| crystal | symmetry | theory | remark | energy of mixing from ZrSn3S8 and ZrSn3Te8 in the P2/m structure [meV/atom] |
|---|---|---|---|---|
| Sn3ZrTeS7 | Pm | MACE-MPA-0 (machine-learned potential) | doubtful: it includes the strain energy of another functional's geometry | 8.109 |